- MoSeTe, 2D slab: SevenNet-l3i5 (machine-learned potential) lowest optical phonon at the zone centre (negative if imaginary) 100.9 cm⁻¹
- VN (vanadium nitride) [P-62m]: revPBE density of states within about 0.2 eV of the Fermi level 0.273 states/eV per atom
- LuAlO3 [R-3]: DFT-LDA (remark: doubtful) hole mass (harmonic mean over directions) 1.744 m_e
- PtS4Zr [P2/m], -4.5% uniaxial strain parallel to [010]: PBE0@PBE theoretical band gap 1.88 eV
- defect chalcopyrite zinc gallium selenide [I-4]: SCAN electron effective mass 0.16 electron masses
- AlEuGa3 [I4mm], +0.8% uniaxial strain parallel to [001]: DFT (PBE) magnetic moment 1.37 μB per atom
- Al4B4N4As3P [P-6m2], +4.5% biaxial strain in the (0001) plane, other dimensions held: PBEsol+D3 theoretical band gap 0.00 eV
- HfPtS2Se2 [P3m1], +2% [1-100] uniaxial strain, lateral dimensions fixed: r2SCAN+D3(BJ) hole mass (harmonic mean over directions) 1.373 m_e, energy relative to the unstrained cell 4.031 meV/atom, uniaxial stress, positive in tension 2.960 GPa
- β-tin nitride, +1% (11-20) biaxial strain: DFT (PBE) lattice constant c 3.506 Å, density 5.653 g/cm³, mean distance to the nearest neighbour 2.057 Å, shortest distance from Sn to its first shell of neighbours 2.049 Å, longest distance from Sn to its first shell of neighbours 2.083 Å, strain normal to the (11-20) plane -1.186 %; vs experiment: unstrained Sn3N4 (γ, spinel, Fd-3m): density = 7.42 g/cm³
- BiSb (bismuth antimonide) [P21/m], -1% uniaxial strain parallel to [001]: DFT (PBE) (remark: doubtful) energy relative to the unstrained cell 0.864 meV/atom
- willemite-II silicon nitride, +2.4% [001] uniaxial strain, lateral dimensions fixed: GFN1-xTB (tight binding) energy relative to the unstrained cell 5.758 meV/atom, uniaxial stress, positive in tension 7.316 GPa
- AgAu2Pd [P-6m2], at the lattice parameters of Au2AgIn: DFT (PBE) density of states within about 0.2 eV of the Fermi level 0.429 states/eV per atom, mean Fermi velocity 7.500 10⁵ m/s